SevenNet-l3i5+D3(BJ) (machine-learned potential) run on SnSiGeAs4 (space group P2), -1.5% biaxial strain in the (001) plane finished: V/N = 24 Å3/atom
PET-OMAD-S (machine-learned potential) run on Zn3O2S (space group Imm2, No. 44), at p = 3 GPa finished: V/N = 14 Å3/atom